Calculated properties

[DFT-r2SCAN] hexagonal delafossite ScCuO2: lowest optical phonon frequency at Γ (imaginary shown as negative) = 54.55 cm-1, average electronic part of the relative permittivity = 5.503, long-wavelength index of refraction (isotropic average) = 2.346, birefringence (ne − no) = -0.188
[DFT-PBEsol] wurtzite CdSe (P63mc): lowest optical phonon frequency at Γ (imaginary shown as negative) = 33.08 cm-1
[BLYP] Li4Na2HgPb (#123): lowest optical phonon frequency at Γ (imaginary shown as negative) = 42.38 cm-1
[PET-OMat-S (machine-learned potential)] B2 nickel monoaluminide (#221), +1.6% (111) biaxial strain, out-of-plane dimension fixed: lowest optical phonon frequency at Γ (imaginary shown as negative) = 267.5 cm-1
[DFT-PBE] RbO4Cl (#216): lowest optical phonon frequency at Γ (imaginary shown as negative) = -54.89 cm-1
[PET-MAD-S 1.6 (machine-learned potential)] HfSi5N8 (#82): lowest optical phonon frequency at Γ (imaginary shown as negative) = 98.39 cm-1
[DFT-PBEsol] Cd2SSe (#160): lowest optical phonon frequency at Γ (imaginary shown as negative) = 37.37 cm-1
[PW91] beta-Sn (I41/amd), -2% biaxial strain in the (001) plane: lowest optical phonon frequency at Γ (imaginary shown as negative) = 49.92 cm-1
[rVV10] NbW3Se8 (#187), (0001) in-plane biaxial strain of +3%: lowest optical phonon frequency at Γ (imaginary shown as negative) = 13.24 cm-1
[DFT-PBE] aluminum nitride (AlN): lowest optical phonon frequency at Γ (imaginary shown as negative) = 237.2 cm-1, average electronic part of the relative permittivity = 4.543 [measured: electronic permittivity 4.6]
[DFT-PBE] Na5LiS6 (Amm2), at 0.5 GPa: lowest optical phonon frequency at Γ (imaginary shown as negative) = -64.55 cm-1
[PET-OMat-S (machine-learned potential)] WZ indium(III) phosphide, uniaxial strain ∥ [0001]: +3%: lowest optical phonon frequency at Γ (imaginary shown as negative) = 55.43 cm-1